Calculated properties

| crystal | symmetry | system | functional | ΔEf [eV per atom] | measured |
|---|---|---|---|---|---|
| Ag2Pd3O9 | Immm | - | r²SCAN | -0.2 | - |
| Rb2WO2F4 | Ama2 | - | r²SCAN | -2.9 | - |
| skutterudite NiAs3 | - | - | r²SCAN | -0.2 | - |
| Ba4In8Ge15 | R3 | - | r2SCAN+rVV10 | -0.4 | - |
| BaPr3Cu4 | Pmmm | - | r2SCAN+rVV10 | -0.1 | - |
| Li3Mg2ZnAs3 | I-4m2 | - | r²SCAN | -0.8 | - |
| ScAsSe2S | Pnma | - | r2SCAN+rVV10 | -1.1 | - |
| Sn2GeTe3 | Cmc21 | - | r2SCAN+rVV10 | -0.2 | - |
| AlVO4 | P2/c | - | r²SCAN | -2.8 | - |
| Ca2Hf3O8 | R-3m | - | r²SCAN | -3.6 | - |
| Cd2In6Sn2AsP9 | P1 | - | r2SCAN+rVV10 | -0.3 | - |
| Gd3Mg2AlSi2O12 | I41/acd | - | r²SCAN | -3.4 | - |
| Mg3GeSbN5 | P21 | - | r2SCAN+rVV10 | -0.6 | - |
| KNa5AlAs3 | C2/m | - | r²SCAN | -0.5 | - |
| TlTmS2 | R-3m | - | r2SCAN+rVV10 | -1.7 | - |
| Hf2IrCuSn2 | P-4m2 | - | r²SCAN | -0.6 | - |
| YAu2O4 | I41/a | - | GGA-PBEsol | -1.4 | - |
| TeO2 | P212121 | - | r2SCAN+D4 | -1.1 | TeO2 (P41212): formation enthalpy = -1.115 eV/atom (298 K) |
| LaCu4Ti2TaO12 | P-1 | - | r2SCAN+U | -2.3 | - |
| NbMoO4 | I41md | - | r2SCANh | -2.5 | - |
| Mo2GeSi | P-6m2 | - | r²SCAN | -0.2 | - |
| LiSr9Zn4Sb9 | Pmc21 | without spin polarization | r2SCAN+rVV10 | -1.0 | - |
| Hf4WMoTe4 | Cmmm | - | r2SCAN+rVV10 | -0.6 | - |
| K3Sr2P | R-3m | - | r²SCAN | -0.5 | - |